DFT results

## Zn3V2O8 (Cmce), As substituting for O (4-fold site), 1 in 16
LDA results
remark: doubtful: the moment doesn't fit the electron count, so bands are partly filled on this k-mesh
net magnetic moment of the simulation cell (spin only): 0.503 Bohr magnetons
maximum atom-resolved spin moment: 0.270 Bohr magnetons

## orthorhombic PtAu$_4$Ag(1 1 0) (Cmc2$_1$), d$_{slab}$ = 8.4 Å
HSE06 results
remark: doubtful: it includes the strain energy of another functional's geometry
surface energy per unit area: 1.1 J m⁻²

## tetragonal RbAgI$_2$(1 0 0) (I$\bar{4}$m2), d$_{slab}$ = 9.0 Å
TM results
remark: doubtful: it includes the strain energy of another functional's geometry
surface energy per unit area: 0.2 J m⁻²

## orthorhombic BaCd$_2$(1 1 0) (Imma), d$_{slab}$ = 4.4 Å
HSE12 results
ionization potential: 2.7 eV

## CsCl-type CoSi (Pm$\bar{3}$m), tungsten substitutional on cobalt, 1 out of 16
PBEsol results
DOS within ~0.4 eV of E$_F$: 0.629 states/eV per atom
spin polarisation of the electronic states near the Fermi level: -26.46 %
net magnetic moment of the simulation cell (spin only): 6.981 Bohr magnetons
maximum atom-resolved spin moment: 0.781 Bohr magnetons

## triclinic Hf$_4$ZrTiN$_6$ (P$\bar{1}$)
HSE06 results
DOS within ~0.4 eV of E$_F$: 0.284 states/eV per atom

## La4YSn3 (I4/mcm), (101) surface, 8.3 Å film
r²SCAN results
surface energy per unit area: 0.9 J m⁻²

## TiGeTe6 (C2/m), sheet, 1 layer
HSE06+D3(BJ) results
computed E$_g$^dir: 0.853 eV
reciprocal of the direction-averaged inverse hole effective mass: 0.137 m_0

## Nb2IrCo3 (P63/mmc)
HSE06 results
computed bandgap: 0.0 eV

## Au4ZnGe (Fddd), (010) surface, 11.3 Å film
PBEsol results
vacuum work function: 5.0 eV

## trigonal PtTe$_2$ (P$\bar{3}$m1), aluminum substitutional on platinum, 1 out of 9
r²SCAN results
DOS within ~0.4 eV of E$_F$: 0.300 states/eV per atom

## tetragonal Zr$_2$O (P4$_2$/mnm)
PBEsol results
E$_f$: -1.9 eV atom⁻¹